Computed values

PBEsol on r2SCAN geometries run on MoSi2 (I4/mmm), dissolved Pt, rich limits set by the pure elements or spontaneous vacancies, ignoring other compounds (remark: the same calculation in r2SCAN missed its lab check; may not be converged with the cell's size; this route is in doubt) finished: Q (V_Mo mechanism, equilibrium, Mo-rich, from the most stable site) = 10.28 eV, Mo-rich equilibrium activation enthalpy of diffusion via V_Si, with its most stable site as the zero of energy = 2.32 eV, Si-rich equilibrium activation enthalpy of diffusion via V_Mo, with its most stable site as the zero of energy = 7.91 eV, Q (V_Si mechanism, equilibrium, Si-rich, from the most stable site) = 5.36 eV
HSE06 on r2SCAN geometries run on AlN (P63mc), inversion domain boundary of the type IDB* on (11-20) (remark: not checked against measurements) finished: fault energy per unit area = 282 mJ/m²
HSE06 on r2SCAN geometries run on amorphous In-Zn-O with In:Zn = 1:3, In atom (bonded to 6 O; 2.98 Å from the defect) at interstitial H (charge -1; as a hydroxyl; nearest metals Zn at 2.2 Å, In at 2.4 Å, Zn at 2.5 Å, In at 2.6 Å and Zn at 2.6 Å) (remark: such values missed their lab check, which had only other elements; a learned potential made the glass; it may ionize in a larger cell; metals trap two of the electrons, and in HSE06 such forms are almost never as stable as charge +1; includes a lasting rearrangement of the glass; the sign means little, as η is near 1) finished: ¹¹⁵In quadrupolar coupling constant C_Q = -82 MHz
rev-vdW-DF2 run on α-cristobalite SiO2(101) with 4.9 single silanols per nm², band of the antisymmetric C-H stretch of CH3 bonded to N (the higher in wavenumber of 2 such; one mode per cell) at the reacting site after the step O-Hf(C5H5)(NMe2)2* → O-HfH(C5H5)(NMe2)* + MeN=CH2 (earlier: HfCp(NMe2)3 binds at O-H and loses NMe2 as HNMe2), 1.6 nm² cell (remark: not checked against measurements; the product may have lower forms) finished: absolute IR intensity A per cell (E-field perpendicular to the surface) = 9.2 km/mol